First-principles data

| Compound | Case | Method | Remark | NQCC C_Q for ²H [MHz] | EFG asymmetry parameter η |
|---|---|---|---|---|---|
| low-density amorphous InGaZnO4 (5.24 g/cm³) | H atom (neighbours Ga at 1.57 Å (which has 3 O); nearest O at 2.40 and 2.65 Å) at interstitial H (charge -1; as H on metal; nearest metals Ga at 1.6 Å, Ga at 2.5 Å, In at 2.7 Å, Ga at 3.2 Å and Ga at 3.8 Å) | LAK on r²SCAN geometries | such values missed their lab check, which had only other elements; a learned potential made the glass; usually not the lowest form at this charge | 0.081 | 0.02 |